Computed values

formula  case  method  remark  result
amorphous In-Ga-Zn oxide (In:Ga:Zn = 2:1:3)  In atom (bonded to 4 O; 3.60 Å from the defect) at interstitial H (charge -1; as H on metal; nearest metals Ga at 1.7 Å, Zn at 2.0 Å, Zn at 2.4 Å, Zn at 2.8 Å and Zn at 3.2 Å)  DFT-r2SCAN  such values missed their lab check, which had only other elements; a learned potential made the glass; usually not the lowest form at this charge; the sign means little, as η is near 1  quadrupole coupling C_Q of ¹¹⁵In 209 MHz; field-gradient asymmetry η 0.99
amorphous-phase InGaZnO4  In atom (bonded to 4 O; to 5 O without the defect; 2.29 Å from the defect) at an O vacancy (charge +2; the missing O was bonded to 2 In and 1 Zn; nearest metals In at 1.9 Å, In at 2.3 Å, Zn at 2.4 Å, Ga at 3.4 Å and Ga at 3.5 Å)  HSE06 on r2SCAN geometries  such values missed their lab check, which had only other elements; a learned potential made the glass; includes a lasting rearrangement of the glass  quadrupole coupling C_Q of ¹¹⁵In 216 MHz
amorphous multicomponent oxide with In, Ga and Zn cations in a mole ratio of 2:2:1  In atom (bonded to 5 O at 2.11 to 2.25 Å), quenched structure 6, no defects  LAK on r2SCAN geometries  such values missed their lab check, which had only other elements; a learned potential made the glass  quadrupole coupling C_Q of ¹¹⁵In -166 MHz
amorphous indium zinc oxide with an atomic In:Zn ratio of 5:1  In atom (bonded to 6 O at 2.07 to 2.34 Å), quenched structure 2, no defects  r2SCAN with semicore states  such values missed their lab check, which had only other elements; a learned potential made the glass  quadrupole coupling C_Q of ¹¹⁵In 256 MHz
amorphous In-Ga-Zn oxide (In:Ga:Zn = 10:1:1)  In atom (with a share of the trapped electrons; neighbours O at 2.08, 2.16, 2.30 and 2.34 Å; nearest metal Ga at 3.25 Å; 1.74 Å from the defect) at an O vacancy (charge 0; the missing O was bonded to 4 In; nearest metals In at 1.7 Å, In at 2.3 Å, In at 2.6 Å, In at 2.7 Å and Ga at 3.4 Å)  LAK on r2SCAN geometries  such values missed their lab check, which had only other elements; a learned potential made the glass; it may ionize in a larger cell; the sign means little, as η is near 1  quadrupole coupling C_Q of ¹¹⁵In 193 MHz; field-gradient asymmetry η 0.93
amorphous In-Zn oxide (In:Zn = 1:2)  In atom (bonded to 6 O; 3.12 Å from the defect) at interstitial H (charge +1; as a hydroxyl; nearest metals Zn at 2.4 Å, Zn at 2.6 Å, Zn at 2.6 Å, Zn at 2.6 Å and Zn at 2.7 Å)  LAK on r2SCAN geometries  such values missed their lab check, which had only other elements; a learned potential made the glass; the structure isn't a minimum in HSE06  quadrupole coupling C_Q of ¹¹⁵In 161 MHz
amorphous indium gallium oxide with an atomic In:Ga ratio of 1:5  In atom (bonded to 6 O; 3.06 Å from the defect) at interstitial H (charge -1; as H on metal; nearest metals Ga at 1.7 Å, In at 2.3 Å, Ga at 2.5 Å, In at 2.8 Å and In at 3.1 Å)  LAK on r2SCAN geometries  such values missed their lab check, which had only other elements; a learned potential made the glass; usually not the lowest form at this charge  quadrupole coupling C_Q of ¹¹⁵In -156 MHz
amorphous In-Ga-Zn oxide (In:Ga:Zn = 3:1:2)  In atom (bonded to 6 O at 2.08 to 2.29 Å), defect-free, quenched sample 4  LAK on r2SCAN geometries  such values missed their lab check, which had only other elements; a learned potential made the glass  quadrupole coupling C_Q of ¹¹⁵In 189 MHz